Simulation summary

1. AgCaTeI [#166]: vdW-DF3-opt1 electron effective mass 0.26 m_0